compound  case  theory  remark  result
In at the (11-24)[1-100] symmetric tilt grain boundary in hcp Ru  substituting for Ru 1.2 Å from the boundary plane, one solute atom per 0.65 nm²  DFT-r2SCAN  this method missed its lab check  segregation energy from a substitutional site in bulk Ru (negative if bound) -0.40 eV
F at the coincidence interface of Ru(0001) with two sheets of graphene  solute replacing Ru at its most open site, area per solute 0.82 nm², 13:16 surface unit-cell matching, misorientation 13.9°, graphene ε = -1% / -1%  r²SCAN+rVV10  not checked against measurements; an idealized interface, with no sites tried inside the graphene; the solute relaxes over 1 Å off that site  segregation energy from a substitutional site in bulk Ru (negative if bound) -3.42 eV
silver segregated at the Ru(0001)∥Ta-terminated WC-type TaN(0001) coincidence interface  1 solute per 1.01 nm², 16:13 surface unit cell match, twist angle 13.9°, TaN strain 2.2% and 2.2%  DFT-r2SCAN  not checked against measurements; an idealized interface, with no sites tried inside the TaN  segregation energy from a substitutional site in bulk Ru (negative if bound) (most stable site) -0.67 eV
F at the Ru/TiN coincidence phase boundary, (0001) plane of Ru against the N-terminated (111) plane of TiN  1 solute per 1.01 nm², 16:13 surface unit cell match, twist angle 13.9°, TiN strain 0.3% and 0.3%  DFT-PBEsol  not checked against measurements; an idealized interface, with no sites tried inside the TiN  segregation energy from a substitutional site in bulk Ru (negative if bound) (most stable site) -2.30 eV
Mo at the coincidence interface of Ru(0001) with N-terminated wurtzite AlN(000-1)  substituting on the most open Ru site, one solute atom per 0.76 nm², matched at 4:3 surface cells, rotated by 30°, AlN strained by 0.5% and 0.5%  DFT-r2SCAN  not checked against measurements; an idealized interface, with no sites tried inside the AlN  segregation energy from a substitutional site in bulk Ru (negative if bound) -0.68 eV
Al solute at the coincidence interface between Ru(0001) and Ti(0001)  1 solute per 1.01 nm², 16:13 surface unit cell match, twist angle 13.9°, Ti strain 2.2% and 2.2%  DFT-r2SCAN  not checked against measurements; an idealized interface, with no sites tried inside the Ti  segregation energy from a substitutional site in bulk Ru (negative if bound) (most stable site) -0.35 eV
hafnium at the coincidence-lattice interface between Ru(0001) and the O-terminated (0001) face of α-quartz SiO2  substituting for Ru 0.2 Å from the interface plane, one solute atom per 0.82 nm², matched at 13:4 surface cells, rotated by 13.9°, SiO2 strained by -0.9% and -0.9%  DFT-r2SCAN  not checked against measurements; an idealized interface, with no sites tried inside the SiO2  segregation energy from a substitutional site in bulk Ru (negative if bound) -3.28 eV